r2SCAN ΔSCF on r2SCAN+rVV10 geometries run on bare monoclinic HfO2(001), B atom (bonded to 3 F, and to O of the surface) of intact adsorbed BF3, coverage 0.95 per nm² (remark: its lab check passed, but had no case like this; the surface is metastable, as it has a lower form; partly dissociated, with a bond stretched by over 18%; at best metastable, as a reacted form is lower; a bond of the surface opens) finished: B 1s binding energy (referenced to the vacuum level of the adsorbate-free surface, calibrated to one measured line) = 200.11 eV
r2SCAN ΔSCF on r2SCAN+rVV10 geometries run on clean (0001) surface of β-Si₃N₄, B atom (in B2H5; bonded to 3 H and B, and to N of the surface; B-B 1.85 Å, B-surface N 1.59 Å) of reacted B2H6 (split into B2H5 (on N and Si) and H (on Si)), surface coverage 0.67 nm⁻² (remark: its lab check passed, but had no case like this; the surface is metastable, as it has a lower form; other products may be lower) finished: B 1s binding energy (referenced to the vacuum level of the adsorbate-free surface, calibrated to one measured line) = 195.61 eV
PBEsol ΔSCF on r2SCAN geometries run on amorphous Al2O3 between Mo(110) electrodes with 6.2 more O per nm², added B atom (bonded to 1 O at 1.37 Å and 4 Mo at 2.17 to 2.58 Å; 1.2 Å outside the electrode's outer plane) at interstitial B (1.2 Å outside the electrode's outer plane) in a stack (remark: atoms' shifts narrowly missed their lab check; one small model of the interface; the stack has a lower, rebuilt form; includes a wider rearrangement of the stack; atoms move off their sites; the oxide's binding energies are probably too high) finished: B 1s XPS peak position in binding energy (E_F = 0, calibrated to one measured peak) = 189.09 eV
r2SCAN ΔSCF on r2SCAN+rVV10 geometries run on (0001)-oriented hexagonal La₂O₃ with a hydroxylated surface carrying 10.0 OH sites per nm², B atom (in B2H6; bonded to 3 H, and to O of the surface) of reacted B2H6 (rearranged), surface coverage 0.83 nm⁻² (remark: its lab check passed, but had no case like this; one of several forms of this termination; the surface is metastable, as it has a lower form; other products may be lower; a little less sure, as it converged slowly) finished: B 1s binding energy (referenced to the vacuum level of the adsorbate-free surface, calibrated to one measured line) = 193.72 eV